{"formula": "Cs2Hg2Se3", "sg": "C2/m", "xc": "DFT (PBEsol)", "remark": "doubtful: the gap is so narrow that the bands may be inverted", "electron effective mass m* [m_0]": 0.13}
{"formula": "FeMnSn", "sg": "Pnma", "xc": "BEEF-vdW", "electronic density of states near the Fermi level (within about 0.4 eV) [states/eV per atom]": 0.779, "spin polarisation in the vicinity of the Fermi level [%]": -39.85, "highest spin moment of any atom [Bohr magnetons]": 3.291}
{"formula": "NbNi2Ti3", "sg": "P4/mmm", "xc": "DFT (LDA)", "formation energy from the elements [eV/atom]": -0.24}
{"formula": "AsBiIn2", "sg": "P-4m2", "case": "cell parameters taken from In2BiSb", "xc": "DFT (LDA)", "compression modulus [GPa]": 29}
{"formula": "CaO4Ti2", "sg": "Cmcm", "case": "(001)-plane biaxial strain: +1%, cell clamped out of plane", "xc": "DFT (PBEsol)", "electronic density of states near the Fermi level (within about 0.4 eV) [states/eV per atom]": 0.433, "elastic strain energy [meV atom⁻¹]": 2.710, "direction-averaged in-plane stress σip (positive for tension) [GPa]": 4.361}
{"formula": "S3SiSr", "sg": "Pm-3m", "xc": "DFT (LDA)", "formation energy from the elements [eV/atom]": -1.10}
{"formula": "Bi2In5P2Sb", "sg": "C2", "xc": "hybrid DFT (HSE06)", "theoretical band gap [eV]": 0.00}
{"formula": "Mg5CoS6", "sg": "C2/m", "xc": "optB88-vdW", "remark": "doubtful: it includes the strain energy of another functional's geometry", "formation energy from the elements [eV/atom]": -1.40}
{"formula": "AgAuRh8", "sg": "P2/m", "xc": "r2SCAN+SOC", "electronic density of states near the Fermi level (within about 0.2 eV) [states/eV per atom]": 1.205}
{"formula": "HfNi4Si4Zr", "sg": "Cmmm", "xc": "DFT (r2SCAN)", "lattice constant a [Å]": 5.288, "lattice constant b [Å]": 9.617, "c-axis length [Å]": 5.287, "D_calc [g cm⁻³]": 7.620, "mean nearest-neighbor separation [Å]": 2.375}
{"formula": "AlMg2NaSe4", "sg": "I-42m", "xc": "DFT (PBEsol)", "compression modulus [GPa]": 39}
{"formula": "bismuth sulphide (Bi2S3)", "sg": "P31c", "case": "(0001)-plane biaxial strain: +1.6%, cell clamped out of plane", "xc": "DFT (r2SCAN)", "elastic strain energy [meV atom⁻¹]": 2.130, "direction-averaged in-plane stress σip (positive for tension) [GPa]": 0.842}